1. wurtzite ZnO (P6₃mc, No. 186), substitutional Ru on the Zn site (Ru_Zn), charge +3, spin 1/2, about Cs symmetry, nucleus: Ru with 5 O at 1.77 to 2.08 Å, part of the defect and with the most spin: hybrid DFT (HSE06) (remark: transition-metal guests' couplings missed their lab check; the orbital term is left out, and may be large) smallest-magnitude principal value of the ¹⁰¹Ru hyperfine tensor 17.2 MHz, principal ¹⁰¹Ru hyperfine coupling constant (intermediate in magnitude) 51.6 MHz, ¹⁰¹Ru HFC principal value Ai (largest in magnitude) 135 MHz, core-polarization part of the isotropic ¹⁰¹Ru hyperfine coupling 20.8 MHz
2. F at a Σ = 13 (431)[1̄11] symmetric tilt GB in body-centred cubic Mo, one solute atom per 1.01 nm²: DFT (r2SCAN) (remark: only its sign was checked against measurements) Δ(2γ_int) per solute atom in the Rice-Wang model, solute in the as-cleaved position (negative = embrittling) -2.92 eV, ΔW_sep per unit area, no solute redistribution after cleavage -0.46 J/m2